Computed values

CsRbAg2HfSe4 (P2), neutral Hf vacancy, 36-atom cell
functional: HSE06
calculated maximum bandgap in the neighbourhood of the Fermi energy: 1.751 eV
calculated HOMO-LUMO energy gap ΔEHL: 0.643 eV
total spin magnetic moment of the cell: 2 μB
maximum spin magnetic moment on a single atom: 0.386 μB

Mg2Sc3Pd4, (0001) film, about 9 Å thick (on the ordered crystal's own axes), with Hf for the outermost Sc
functional: HSEsol
calculated energy gap: 0.00 eV

Cu3Sn (P63/mmc), Mo substituting for Sn, 1 in 6
functional: HSEsol
near-Fermi-level density of states (DOS, window half-width ≈ 0.4 eV): 0.278 states/eV per atom

Sc3Ni7B2 (C2/m)
functional: OFR2
near-Fermi-level density of states (DOS, window half-width ≈ 0.4 eV): 0.574 states/eV per atom

Cd8S7Se (R3m), neutral Cd interstitial, 48-atom cell
functional: HSE12
calculated maximum bandgap in the neighbourhood of the Fermi energy: 1.185 eV
calculated HOMO-LUMO energy gap ΔEHL: 0.659 eV

ordered PbS0.25Se0.75 (Imm2, No. 44), neutral missing sulfur atom (v_S), 32-atom cell, from the pure elements
functional: SevenNet-l3i5 (machine-learned potential)
energy of formation: 1.87 eV

HfZr4TiN6 (Pm), neutral Zr vacancy (site 4 of 4), 24-atom cell, from the pure elements
functional: PBEsol
energy of formation: 3.55 eV

scheelite-type ScVO4 (I41/a), W substituting for V, 1 in 8
functional: mTASK
total spin magnetic moment of the cell: 1 μB
maximum spin magnetic moment on a single atom: 1.049 μB

YSi3 (I4/mmm, No. 139), hafnium substitutional on yttrium (Hf_Y) (site 1 of 2), 25% Hf
functional: r2SCAN+SOC
near-Fermi-level density of states (DOS, window half-width ≈ 0.4 eV): 0.388 states/eV per atom

Ta3W2Mo (P3m1)
functional: PBEsol
lowest zone-center optical phonon frequency (negative if imaginary): 136.7 cm⁻¹

AuCu7Sn8 (P-3m1, No. 164)
functional: optPBE-vdW
near-Fermi-level density of states (DOS, window half-width ≈ 0.4 eV): 0.344 states/eV per atom

Mg3Cd3STe5 (P3m1), Ga substituting for Cd (next to 3 S and 1 Te), 1 in 12
functional: BEEF-vdW
remark: doubtful: the moment doesn't fit the electron count, so bands are partly filled on this k-mesh
total spin magnetic moment of the cell: 0.556 μB
maximum spin magnetic moment on a single atom: 0.119 μB